TiSSe [#24]
functional: r2SCAN meta-GGA
electron band mass: 1.21 mₑ

NaLiB$_2$C$_2$ [#187], under uniaxial strain of +2% in the [0001] direction
functional: MS2
electron band mass: 1.13 mₑ

Sr$_2$Pd$_2$TeSeO$_{12}$ [#5]
functional: HSE06 hybrid DFT
electron band mass: 2.37 mₑ

SiGe [P3m1]
functional: GLLB-SC
electron band mass: 0.26 mₑ

BaTiO$_3$ [#87]
functional: r2SCAN meta-GGA
remark: doubtful
electron band mass: 3.77 mₑ
experimental value: BaTiO3 (P4mm): electron mass 6.5 m_e (n-type)

Ca$_3$SrNb$_2$O$_9$ [#164]
functional: optB86b-vdW
electron band mass: 0.70 mₑ

Rb2PdH6 [Fm-3m], +0.5% biaxial strain in the (001) plane
functional: r2SCAN meta-GGA
remark: doubtful
electron band mass: 0.70 mₑ

ScBi$_3$Al$_2$O$_9$ [#12]
functional: r2SCAN meta-GGA
remark: doubtful
electron band mass: 0.29 mₑ